Simulation summary

Compound & Space group & System & Method & Remark & Result \\
\hline
orthorhombic Sc$_6$YN$_7$ & Immm & V$_\text{Sc}^{0}$ defect (site 2 of 3), cell size N$_{atoms}$ = 28 & PBEsol & - & density of states within about 0.4 eV of the Fermi energy 0.370 states/eV per atom \\
A15 trichromium silicide & - & - & PBEsol & - & density of states within about 0.4 eV of the Fermi energy 0.680 states/eV per atom \\
orthorhombic ruthenium diboride & - & vanadium dopant on a ruthenium site, 1/8 substitution & BLYP & - & density of states within about 0.4 eV of the Fermi energy 0.211 states/eV per atom \\
Cu2PdSn & Pmn21 & neutral Pd-on-Sn antisite, 32-atom cell & BEEF-vdW & - & density of states within about 0.4 eV of the Fermi energy 0.368 states/eV per atom \\
tetragonal AgCo$_4$Se$_8$ & I$\bar{4}$m2 & - & r2SCAN & - & density of states within about 0.4 eV of the Fermi energy 0.532 states/eV per atom \\
cubic AuNi$_4$Tm & F$\bar{4}$3m & - & HSE06 & - & density of states within about 0.4 eV of the Fermi energy 0.802 states/eV per atom; spin polarization around the Fermi energy -81.37 %; maximum local spin moment 1.341 μB \\
orthorhombic IrSr & Pnma & - & PBEsol & - & density of states within about 0.4 eV of the Fermi energy 0.570 states/eV per atom \\
tetragonal Pt$_5$Rh$_3$ & I4/mmm & V$_\text{Pt}^{0}$ defect (next to 6 Pt and 6 Rh), cell size N$_{atoms}$ = 32 & PBEsol & - & density of states within about 0.4 eV of the Fermi energy 1.524 states/eV per atom \\
CaCu2Si & P63/mmc & Zn substituting for Cu, 1 in 16 & HSE06 & doubtful & density of states within about 0.4 eV of the Fermi energy 0.241 states/eV per atom \\
Y2Ir4GeSi3 & P-4m2 & neutral Si interstitial, 30-atom cell & r²SCAN+SOC & - & density of states within about 0.4 eV of the Fermi energy 0.369 states/eV per atom \\
tetragonal ZnAuPd$_2$ & P4/mmm & Pd$_\text{Zn}^{0}$ defect, cell size N$_{atoms}$ = 32 & HSE06 & - & density of states within about 0.4 eV of the Fermi energy 0.211 states/eV per atom \\
infinite-layer CuSrO$_2$ & P4/mmm & Na$_\text{Sr}$ defect, 1/8 substitution & r²SCAN+SOC & - & density of states within about 0.4 eV of the Fermi energy 0.218 states/eV per atom \\
orthorhombic Ga$_6$V$_6$Hf & Immm & Ga$_\text{V}^{0}$ defect (site 1 of 2), cell size N$_{atoms}$ = 26 & HSE06 & - & density of states within about 0.4 eV of the Fermi energy 0.495 states/eV per atom \\
hexagonal Ga$_6$Pt$_4$Ca & P$\bar{6}$m2 & Al$_\text{Ga}$ defect (5-fold site), 1/18 substitution & r²SCAN+SOC & - & density of states within about 0.4 eV of the Fermi energy 0.358 states/eV per atom \\
trigonal Zn$_8$Zr$_3$Sc & P3m1 & Hf$_\text{Zr}$ defect (next to 12 Zn and 4 Zr), 1/9 substitution & r²SCAN+SOC & - & density of states within about 0.4 eV of the Fermi energy 0.862 states/eV per atom \\
MgMo2Si2 & P4/mbm & neutral Mo vacancy, 30-atom cell & LDA & - & density of states within about 0.4 eV of the Fermi energy 0.324 states/eV per atom \\